Simulation summary

Compound & Space group & Case & Theory & Remark & Result \\
\hline
stannite Cu2CdSnS4 & - & (001) face & RPBE & relaxed again to a volume 9% larger than its try's & adsorption energy of OH by RPBE 1.47 eV; adsorption energy of OOH by RPBE 4.48 eV; adsorption energy of OH less that of OOH by RPBE -3.011 eV \\
GaTi4N3 & P63/mmc, no. 194 & (10-10) face, slab: large & RPBE & - & adsorption energy of OH by RPBE -1.30 eV \\
LuNi2Ge2 & I4/mmm, no. 139 & (103) face & RPBE & - & adsorption energy of OH by RPBE -0.66 eV; adsorption energy of Cl by RPBE -1.21 eV; adsorption energy of Cl less that of OH by RPBE -0.546 eV \\
Sc5ZrN6 & C2/m, no. 12 & (111) face & RPBE & - & adsorption energy of OH by RPBE -1.76 eV \\